Calculated properties

| formula | case | functional | remark | reaction barrier measured from the adsorbed reactant [eV] | reverse activation barrier from the separately adsorbed products [eV] |
|---|---|---|---|---|---|
| the reaction CH3CH2OH* → CH2CH2OH* + H* on Rh(111) precovered with 1.9 (EtCp) per nm² | 1.57 nm² cell | rev-vdW-DF2 | this method missed its lab check on clean surfaces' barriers | 0.73 | 0.75 |